DFT results

Zr$_2$Cd$_5$S$_4$Cl$_{10}$ (space group P2, #3) by r2SCAN -> electron band mass 0.38 m_0
SnLa$_2$S$_5$ (space group Pbam, #55) by r2SCAN+rVV10 -> electron band mass 0.21 m_0
BeCuGe$_2$SiAs$_5$ (space group P1, #1) by r2SCAN -> electron band mass 0.23 m_0
alpha-bismuth(I) bromide by r2SCAN+rVV10 -> electron band mass 0.25 m_0